DFT results

formula  symmetry  theory  r²SCAN+U emission energy E_em of Mn²⁺ [eV]
Ba2MgF6  I4/mmm, #139  r2SCAN+U, scaled to measurement  1.92
TlMgF3 (thallium magnesium trifluoride)  P63/mmc, #194  r2SCAN+U, scaled to measurement  2.15
Zn2As2O7 (zinc pyroarsenate)  C2/c, #15  r2SCAN+U, scaled to measurement  1.79
MgGeTeO6  P-31c, #163  r2SCAN+U, scaled to measurement  2.08
NaCaAlSi2O7  P21, #4  r2SCAN+U, scaled to measurement  2.05
MgZr2O5  Cmcm  r2SCAN+U, scaled to measurement  1.88
CdZn2S3  Cc, #9  r2SCAN+U, scaled to measurement  2.21
Mg2CdSe3  I-4m2  r2SCAN+U, scaled to measurement  2.29